Computed values

* InSiTe3 in #162, holes: PBEsol on HSE06 bands + SOC multivalley density of states effective mass (300 K) 0.36 m₀, band-edge effective density of states at T = 300 K 0.55 ×10¹⁹ per cm³, S (model, 1e18 cm⁻³, 300 K) 350 uV/K, modeled (S²σ)_max at 300 K 9.5 μW/(cm K²), high-frequency dielectric constant 11.8, static dielectric constant ε0 19.0